CdSiCS (P3m1), -1.5% uniaxial strain along [0001]; DFT-PBEsol; min. optical phonon freq. at Γ (imag. as negative) 75.87 cm^-1
MoSSe (No. 187), -0.5% uniaxial deformation along [0001]; PBE+D3(BJ); min. optical phonon freq. at Γ (imag. as negative) 35.20 cm^-1
lithium lutetium aluminum selenide LiLu4AlSe8 (No. 216); DFT-PBEsol; min. optical phonon freq. at Γ (imag. as negative) 38.99 cm^-1
InAl2P2Sb (No. 156); DFT-PBE; min. optical phonon freq. at Γ (imag. as negative) 46.84 cm^-1